Simulation summary

compound	functional	remark	log10 of the reverse reaction rate per site in s⁻¹ at unit coverages and 300 °C
elementary step *SiHCl3 → *SiCl3 + *H over Sc/Si-terminated ScSi(010) (lattice parameters ordered c < a < b)	harmonic transition-state theory on RPBE//rev-vdW-DF2	the path may rise further; it probably has a faster way to split; only an estimate, as no saddle converged; a reactant or product has no intact minimum; further bonds break past the saddle	11.7